Ir3Sc3Ge2B (P-62m, no. 189) was studied in r²SCAN, where its spectral width of the indefinite-permittivity range equals 0.94 eV and its average imaginary part of the interband relative permittivity (800–2500 nm) equals 14.